Computed values

Within r2SCAN+rVV10, Ba-doped polar orthorhombic Hf₀.₅Zr₀.₅O₂ (Pca2₁) with Ba on 3.12% of cation sites and charge-compensating vacancies on 1.56% of O sites ((001) film, 0% biaxial strain, Zr₁₆Hf₁₅BaO₆₃ SQS cell, single domain, axis 1 = long axis, axis 3 ∥ P (fluorite reference)) (remark: not checked against measurements) is found to have an elastic constant C44 of 90 GPa, an elastic constant C55 of 87 GPa and an elastic constant C66 of 120 GPa.

Within r2SCAN+rVV10, Pca2₁ Hf₀.₅Zr₀.₅O₂ with 18.8% Ti on the cation sites (zero external stress, one Hf₁₃Zr₁₃Ti₆O₆₄ SQS supercell, one domain, index 1 for the long axis and 3 for the polar axis, pointing along P relative to fluorite) (remark: not checked against measurements) is found to have an elastic constant C44 of 81 GPa, an elastic constant C55 of 63 GPa and an elastic constant C66 of 116 GPa.